Computed values

| Formula | Space group | Functional | Result |
|---|---|---|---|
| ordered Hf0.5Zr0.5Fe | #123 | r²SCAN | number of electrons in occupied 5d states per Hf atom 3.1; Hf 5d-band center vs. EF (occupied states) -2.18 eV; number of electrons in occupied 4d states per Zr atom 3.2; Zr 4d-band center vs. EF (occupied states) -2.19 eV; number of electrons in occupied 3d states per Fe atom 6.9; Fe 3d-band center vs. EF (occupied states) -1.51 eV |
| C4H7ONICl | #2 | r2SCAN+rVV10 | number of electrons in occupied 2p states per N atom 3.4; VBM-referenced center of mass of the occupied N 2p partial DOS -5.33 eV; number of electrons in occupied 5p states per I atom 4.6; VBM-referenced center of mass of the occupied I 5p partial DOS -1.30 eV; number of electrons in occupied 3p states per Cl atom 5.4; VBM-referenced center of mass of the occupied Cl 3p partial DOS -2.09 eV |